formula; space group; case; theory; remark; result
D019 Fe3Sn; P63/mmc; +0.5% biaxial strain in the (0001) plane; PET-OMat-S (machine-learned potential); -; "energy difference ΔE with respect to the unstrained lattice 0.560 meV atom⁻¹; ⟨σ_∥⟩ (tension positive) 1.262 GPa"
ordered Ca₀.₅Sr₀.₅TiO₃; Pmm2; +2.25% uniaxial deformation along [100], cell otherwise fixed; MACE-MPA-0 (machine-learned potential); -; "energy difference ΔE with respect to the unstrained lattice 5.032 meV atom⁻¹; longitudinal stress in uniaxial tension (+) or compression (−) 5.651 GPa"
Pb₂AlTaO₆; P4/mmm; ε_biax = -0.5% in the (001) plane; PET-OMAD-S+D3(BJ) (machine-learned potential); -; "energy difference ΔE with respect to the unstrained lattice 0.751 meV atom⁻¹; ⟨σ_∥⟩ (tension positive) -2.020 GPa"
MgZn₂O₃; Cm; ε_biax = +1% in the (001) plane; rigid-ion Morse (force field); -; "energy difference ΔE with respect to the unstrained lattice 1.114 meV atom⁻¹; ⟨σ_∥⟩ (tension positive) 1.466 GPa"
Cu₂S; Pn3̄m; ε_biax = +1.5% in the (001) plane; PBEsol; -; "energy difference ΔE with respect to the unstrained lattice 0.228 meV atom⁻¹; ⟨σ_∥⟩ (tension positive) 0.135 GPa"
ScTaO₄; Cmc2₁; -1.2% uniaxial strain parallel to [100]; PBE; -; "energy difference ΔE with respect to the unstrained lattice 0.964 meV atom⁻¹; longitudinal stress in uniaxial tension (+) or compression (−) -1.768 GPa"
Ca₃Mn₂O₇; Cmcm; (001) biaxial strain, ε_∥ = -3.6%, ε_⊥ = 0; MACE-MPA-0 (machine-learned potential); -; "energy difference ΔE with respect to the unstrained lattice 33.72 meV atom⁻¹; ⟨σ_∥⟩ (tension positive) -14.32 GPa"
CuBiOTe; P4/nmm; +1.5% uniaxial strain along [001]; PET-OMAD-S (machine-learned potential); -; "energy difference ΔE with respect to the unstrained lattice 0.844 meV atom⁻¹; longitudinal stress in uniaxial tension (+) or compression (−) 0.996 GPa"
CoNiSi4; R-3m; -2.4% biaxial strain in the (11-20) plane, other dimensions held; GFN1-xTB (tight binding); -; "energy difference ΔE with respect to the unstrained lattice 14.99 meV atom⁻¹; ⟨σ_∥⟩ (tension positive) -7.731 GPa"
ordered MgGa₀.₅Al₁.₅O₄; C2/m; (100) biaxial strain, ε_∥ = -2.4%, ε_⊥ = 0; MACE-MPA-0 (machine-learned potential); -; "energy difference ΔE with respect to the unstrained lattice 16.37 meV atom⁻¹; ⟨σ_∥⟩ (tension positive) -11.72 GPa"
ordered Sn₀.₅Ge₀.₅Se₀.₅Te₀.₅; R3m; ε_biax = -1.5% in the (0001) plane; MACE-MPA-0 (machine-learned potential); doubtful: it relaxed to a cell whose proportions differ from the given one's by over 8%; "energy difference ΔE with respect to the unstrained lattice 1.961 meV atom⁻¹; ⟨σ_∥⟩ (tension positive) -0.738 GPa"
pyrochlore Lu₂Ti₂O₇; Fd3̄m; ε_biax = -1% in the (001) plane; PBE; -; "energy difference ΔE with respect to the unstrained lattice 2.734 meV atom⁻¹; ⟨σ_∥⟩ (tension positive) -3.865 GPa"
BaAgAs; P6₃/mmc; +0.75% uniaxial strain parallel to [0001]; PBE; -; "energy difference ΔE with respect to the unstrained lattice 0.226 meV atom⁻¹; longitudinal stress in uniaxial tension (+) or compression (−) 0.416 GPa"
ordered In₀.₂₅Ga₀.₇₅As₀.₅Sb₀.₅; Pm; strained +1.12% in shear between [001] and [010]; PBE; -; "energy difference ΔE with respect to the unstrained lattice 0.336 meV atom⁻¹; σ_shear 0.339 GPa"
HgZnTe2; R3m; +2.4% biaxial strain in the (0001) plane, other dimensions held; Stillinger-Weber (force field); -; "energy difference ΔE with respect to the unstrained lattice 12.63 meV atom⁻¹; ⟨σ_∥⟩ (tension positive) 2.617 GPa"
Sn₃SeTe₂; I4/mmm; strained +5.4% in shear between [001] and [100]; PBEsol; -; "energy difference ΔE with respect to the unstrained lattice 3.964 meV atom⁻¹; σ_shear 0.745 GPa"
In₂AlAs₂Sb; Imm2; +2% uniaxial deformation along [001], cell otherwise fixed; LDA; -; "energy difference ΔE with respect to the unstrained lattice 2.647 meV atom⁻¹; longitudinal stress in uniaxial tension (+) or compression (−) 1.575 GPa"
MgZn4O5; R3m; +2% biaxial strain in the (10-10) plane; MACE-MPA-0 (machine-learned potential); -; "energy difference ΔE with respect to the unstrained lattice 5.680 meV atom⁻¹; ⟨σ_∥⟩ (tension positive) 3.628 GPa"
HgClI; P4̄m2; strained +1.5% in shear between [100] and [001]; PET-OMat-S+D3(BJ) (machine-learned potential); -; "energy difference ΔE with respect to the unstrained lattice 0.003 meV atom⁻¹; σ_shear 0.014 GPa"
Ti₆SeS₅; P6̄m2; ε_biax = -0.75% in the (0001) plane; PET-OMat-S (machine-learned potential); -; "energy difference ΔE with respect to the unstrained lattice 1.078 meV atom⁻¹; ⟨σ_∥⟩ (tension positive) -1.588 GPa"
Co₇Ni; Pmm2; ε_biax = +0.75% in the (001) plane; MEAM (force field); -; "energy difference ΔE with respect to the unstrained lattice 1.334 meV atom⁻¹; ⟨σ_∥⟩ (tension positive) 2.548 GPa"
ordered Ge₀.₇₅Si₀.₂₅; P3m1; ε_biax = +2.4% in the (0001) plane; AM05; doubtful; energy difference ΔE with respect to the unstrained lattice 12.95 meV atom⁻¹
tetragonal CuMnAs; -; ε_biax = +3% in the (001) plane; MACE-MPA-0 (machine-learned potential); -; "energy difference ΔE with respect to the unstrained lattice 5.914 meV atom⁻¹; ⟨σ_∥⟩ (tension positive) 2.224 GPa"
ordered Hf₀.₅Zr₀.₅C; R3̄m; strained +3% in shear between [11̄00] and [0001]; PET-OMAD-S (machine-learned potential); -; "energy difference ΔE with respect to the unstrained lattice 6.192 meV atom⁻¹; σ_shear 5.422 GPa"
HfZr3O8; Pmm2; +3% biaxial strain in the (001) plane; PET-MAD-S 1.6 (machine-learned potential); -; "energy difference ΔE with respect to the unstrained lattice 34.59 meV atom⁻¹; ⟨σ_∥⟩ (tension positive) 15.65 GPa"
MnFeBr₄; -; 2D slab, +4% in-plane uniaxial strain perpendicular to the shortest lattice vector, other dimensions fixed; LDA; doubtful: it includes the strain energy of another functional's geometry; energy difference ΔE with respect to the unstrained lattice 15.79 meV atom⁻¹
Cr₂Fe₂C; P4/mmm; +2% uniaxial strain parallel to [001]; PBE; doubtful; "energy difference ΔE with respect to the unstrained lattice 6.523 meV atom⁻¹; longitudinal stress in uniaxial tension (+) or compression (−) 10.41 GPa"
ZnCr2O4; I41/amd; +2.25% biaxial strain in the (001) plane; PET-OMat-S (machine-learned potential); doubtful; "energy difference ΔE with respect to the unstrained lattice 8.339 meV atom⁻¹; ⟨σ_∥⟩ (tension positive) 5.174 GPa"
zinc-blende ZnS; F4̄3m; -2.4% uniaxial strain parallel to [110]; Stillinger-Weber (force field); -; "energy difference ΔE with respect to the unstrained lattice 2.849 meV atom⁻¹; longitudinal stress in uniaxial tension (+) or compression (−) -2.209 GPa"
MgHgS2; R3m; -2.4% uniaxial strain along [11-20]; LDA; -; "energy difference ΔE with respect to the unstrained lattice 2.137 meV atom⁻¹; longitudinal stress in uniaxial tension (+) or compression (−) -1.189 GPa"
ordered Sc₀.₈Al₀.₂N; C2/m; ε_biax = +3% in the (010) plane; PET-OMAD-S (machine-learned potential); -; "energy difference ΔE with respect to the unstrained lattice 26.74 meV atom⁻¹; ⟨σ_∥⟩ (tension positive) 12.89 GPa"
ordered Hf₀.₅Zr₀.₅; P6̄m2; ε_biax = -4.5% in the (0001) plane; PET-OMAD-S (machine-learned potential); -; "energy difference ΔE with respect to the unstrained lattice 41.93 meV atom⁻¹; ⟨σ_∥⟩ (tension positive) -7.022 GPa"